Formula & Space group & Method & Result \\
\hline
beta-Nb3Br8 & - & r²SCAN+rVV10 & Nb-site V_zz 2.79 ×10²¹ V/m²; EFG asymmetry parameter η at the Nb site 0.95; size of the Nb NMR quadrupolar coupling C_Q 21.6 MHz; Nb NQR frequency ν_NQR (highest line) 3.32 MHz \\
YCo2Rh2B4 & P4_2mc & r2SCAN & Y-site V_zz -4.98 ×10²¹ V/m²; EFG asymmetry parameter η at the Y site 0.54; Co-site V_zz -1.65 ×10²¹ V/m²; EFG asymmetry parameter η at the Co site 0.05; size of the Co NMR quadrupolar coupling C_Q 16.7 MHz; Co NQR frequency ν_NQR (highest line) 3.58 MHz \\
Mg2Pd3Sn & R-3m & r2SCAN & Mg-site V_zz -0.40 ×10²¹ V/m²; EFG asymmetry parameter η at the Mg site 0.00; size of the Mg NMR quadrupolar coupling C_Q 1.93 MHz; Mg NQR frequency ν_NQR (highest line) 0.579 MHz; Pd-site V_zz -9.81 ×10²¹ V/m²; EFG asymmetry parameter η at the Pd site 0.61 \\
NiRhCu2 & P4mm & r2SCAN & Ni-site V_zz -0.75 ×10²¹ V/m²; EFG asymmetry parameter η at the Ni site 0.00; size of the Ni NMR quadrupolar coupling C_Q 2.96 MHz; Ni NQR frequency ν_NQR (highest line) 1.48 MHz; Rh-site V_zz -1.64 ×10²¹ V/m²; EFG asymmetry parameter η at the Rh site 0.00 \\
Cs2TlAg2Br7 & I4/mmm & r²SCAN+rVV10 & Cs-site V_zz -0.38 ×10²¹ V/m²; EFG asymmetry parameter η at the Cs site 0.00; size of the Cs NMR quadrupolar coupling C_Q 0.031 MHz; Cs NQR frequency ν_NQR (highest line) 0.007 MHz; Tl-site V_zz -1.03 ×10²¹ V/m²; EFG asymmetry parameter η at the Tl site 0.00 \\
Ti3Nb2Ga & P-3m1 & r2SCAN & Nb-site V_zz -0.70 ×10²¹ V/m²; EFG asymmetry parameter η at the Nb site 0.00; size of the Nb NMR quadrupolar coupling C_Q 5.45 MHz; Nb NQR frequency ν_NQR (highest line) 0.908 MHz; Ga-site V_zz -1.86 ×10²¹ V/m²; EFG asymmetry parameter η at the Ga site 0.00 \\
Ti2Co3In & P-3m1 & r2SCAN & In-site V_zz 1.23 ×10²¹ V/m²; EFG asymmetry parameter η at the In site 0.00; size of the In NMR quadrupolar coupling C_Q 22.9 MHz; In NQR frequency ν_NQR (highest line) 3.82 MHz \\
CaRu2Ga2B & P4/mmm & r2SCAN & B-site V_zz 1.82 ×10²¹ V/m²; EFG asymmetry parameter η at the B site 0.00; size of the B NMR quadrupolar coupling C_Q 1.79 MHz; B NQR frequency ν_NQR (highest line) 0.893 MHz \\